First-principles data

We ran r2SCAN on TaZrOx glass (Ta:Zr = 60:40) (remark: a learned potential made the glass) and found that its static dielectric constant ε_0 is 19.0.